DFT results

Crystal & System & Theory & Remark & Adsorption-induced change in the spin magnetic moment of the ferromagnetic slab [μB per molecule] \\
\hline
clean Co(0001) & ordered monolayer of the thiol C11H25NS (R-SH → RS* + ½ H2, R = 11-aminoundecyl), grafting density 3.81 molecules/nm², 1 per simulation cell & optB88-vdW on rev-vdW-DF2 geometries & not checked against measurements; uncertain by about 0.2 μB & -0.5 \\
clean Ni(111) & ordered monolayer of the sulfonic acid C6H6O3S (R-SO3H → RSO3* + ½ H2, R = phenyl), grafting density 3.85 molecules/nm², 2 per simulation cell & rev-vdW-DF2 & not checked against measurements; uncertain by about 0.2 μB & 0.2 \\